Computed values

Calculations on P_i in AlAs8Ga7 (space group F-43m) (atomically ordered alloy) with r2SCAN yield a Bader charge of the P atom in charge state +1 of -0.43 e, a Bader charge of the P atom in charge state 0 of -0.89 e and a Bader charge of the P atom in charge state -1 of -1.02 e.